Compound, Space group, System, expt., Method, Remark, Result
S1 Se1 W1, -, "ultrathin sheet, +2% biaxial strain in its plane", -, GFN1-xTB (tight binding), without LO-TO splitting, highest zone-center phonon frequency 412 cm-1
Mn1 O4 W1, "Cmmm, orthorhombic", no spin, -, r2SCAN, -, density of states within about 0.4 eV of the Fermi level 0.758 states/eV per atom
Hg2 O1, "Pn-3m, cubic", at 2 GPa, -, PBE, doubtful, density of states within about 0.2 eV of the Fermi level 0.221 states/eV per atom
ordered In0.5Ga0.5As0.5Sb0.5, "P3m1, trigonal", "+1% biaxial strain in the (0001) plane, other dimensions held", -, PET-MAD-S 1.6 (machine-learned potential), -, "energy relative to the unstrained cell 2.004 meV/atom; mean in-plane stress, positive in tension 1.084 GPa"
Br1 Na1, "Fm-3m, cubic", on the lattice of AgBr, unstrained Br1 Na1 (Fm-3m): band gap 7.7 eV (single crystal), r2SCAN, -, theoretical smallest direct gap 5.280 eV
IrNiCuAl, P4mm, -, -, PW91, -, density of states within about 0.2 eV of the Fermi level 0.656 states/eV per atom; mean Fermi velocity 3.222 10⁵ m/s
O6 Sc2 Sr1 Ti1, "R32, rhombohedral", -, -, rigid-ion Morse (force field), -, volume 12.8 Å³/atom
C2 Si1 Ti1, "P-4m2, tetragonal", -, -, PBE, -, mean electron effective mass 0.51 m_e
H4 Mg3 O5, "P-3m1, trigonal", -, -, PBE+D3(BJ), -, mean electron effective mass 0.43 m_e
Sb2 Te3, "R-3m, rhombohedral", -1% biaxial strain in the (0001) plane, "unstrained Sb2 Te3 (R-3m): a = 4.269, c = 30.479 Å (powder, 300 K, XRD Rietveld refinement), density 6.57 g/cm³", PBE+D3(BJ), -, lattice constant a 4.229 Å; lattice constant c 30.19 Å; density 6.672 g/cm³; mean distance to the nearest neighbour 3.024 Å; shortest distance from Sb to its first shell of neighbours 2.995 Å; longest distance from Sb to its first shell of neighbours 3.141 Å
Bi1 Cl4 Li1, -, ultrathin sheet, -, r2SCAN, -, mean electron effective mass 0.52 m_e
N2 Si1 Zn1, "R3m, rhombohedral", "+1.5% biaxial strain in the (0001) plane, other dimensions held", -, MACE-MPA-0 (machine-learned potential), without LO-TO splitting, highest zone-center phonon frequency 944 cm-1